[ωB97M-V/SMD//B3LYP-D4] second transition state in the aqueous cleavage of the Ge-Ge bond of Ge(GeH3)3-GeH3 (a cluster model of germanium) by F⁻ with NH4⁺, 3 further explicit waters, etchant at 1 mol/L, its parts already together, direct path with no adduct; at this point: H transfer: Ge-Ge Wiberg bond order (bond to the leaving group) = 0.04, intrinsic atomic orbital charge on the central Ge = 0.44 e, intrinsic atomic orbital charge on the leaving Ge = -0.02 e
[ωB97M-V/SMD//B3LYP-D4] first intermediate in the aqueous cleavage of the Ge-Ge bond of Ge(OH)F2-GeH3 (a cluster model of germanium) by F⁻, 3 further explicit waters, etchant at 1 mol/L, associative path; at this point: adduct: Ge-Ge Wiberg bond order (bond to the leaving group) = 0.87, intrinsic atomic orbital charge on the central Ge = 1.46 e, intrinsic atomic orbital charge on the leaving Ge = 0.18 e